First-principles data

## wurtzite AlN, As-for-Al substitution (As$_\text{Al}$), charge -1, spin 1/2, about Cs symmetry, nucleus: N with 3 Al at 1.82 to 1.83 Å, 2.49 Å from the atom with the most spin
r2SCAN on HSE06 geometries results
remark: this charge is never the stable one
¹⁴N NQCC: 0.72 MHz
Voronoi spin population of the atom: 0.212 electrons

## β-Si$_3$N$_4$, Mg-vacancy pair (Mg$_\text{Si}$–V$_\text{N}$), charge 0, spin 1/2, on the N site with 3 Si at a mean 1.73 Å, about Cs symmetry, nucleus: N with 3 Si at 1.69 to 1.75 Å, 1.69 Å from the atom with the most spin
r2SCAN on HSE06 geometries results
remark: this charge is never the stable one
¹⁴N NQCC: -1.95 MHz
Voronoi spin population of the atom: 0.066 electrons